Within r²SCAN, an In atom (bonded to 5 O; 3.50 Å from the defect) at interstitial H (charge -1; as H on metal; nearest metals In at 1.8 Å, Ga at 2.8 Å, In at 3.1 Å, In at 3.1 Å and Zn at 3.2 Å) in underdense amorphous InGaZnO4 of density 4.75 g/cm³ (remark: not checked against measurements; a learned potential made the glass; usually not the lowest form at this charge; without the cell's charged background, about 0.2 eV higher per unit of positive charge; with the core hole its sign may differ) is found to have an initial-state In 1s binding energy relative to the average for indium in the defect-free film of -0.13 eV and a ΔE_B(In 1s, initial state) with respect to the same site in the defect-free cell of -0.36 eV.